First-principles data

Task: estimate the harmonic transition-state theory on rev-vdW-DF2 result for the reaction Ru(Me-amd)2(CO)2* → Ru(Me-amd)2(CO)* + CO* on Ru(0001) precovered with 5.7 CO per nm² (1.59 nm² cell, Me-amd: N,N'-dimethylacetamidinate) (remark: this method missed its lab check on clean surfaces' barriers; may be too fast, as any rise to the separated fragments isn't counted).
Answer: log10 of the rate constant of the forward reaction in s⁻¹ at 200 °C 9.9, log10 of the rate constant of the forward reaction in s⁻¹ at 300 °C 10.6, log10 of the rate constant of the forward reaction in s⁻¹ at 400 °C 11.1 and base-10 logarithm of the reaction probability per incident gas molecule at 300 °C, if not blocked by the layer 0.0

Task: estimate the harmonic transition-state theory on optB88-vdW//rev-vdW-DF2 result for the reaction Rh(hfac)(CO)2* + O* → Rh(CO)2* + CF3C(O)2CHC(CF3)O* on Rh(111) precovered with 7.6 O per nm² (1.57 nm² cell, hfac: hexafluoroacetylacetonate) (remark: the same calculation in rev-vdW-DF2 missed its lab check on clean surfaces' barriers; the layer rearranges into a higher form than its reference, and a lower one may exist; the layer has a lower arrangement that the search missed; the search may have missed a lower arrangement of the layer; the barrier may be too low, as DFT didn't follow the whole path; DFT didn't follow the whole path; may be too fast, as any rise to the separated fragments isn't counted).
Answer: log10 k_fwd (s⁻¹ per site, unit coverages) at 200 °C -8.9, log10 k_fwd (s⁻¹ per site, unit coverages) at 300 °C -5.3 and log10 k_fwd (s⁻¹ per site, unit coverages) at 400 °C -2.8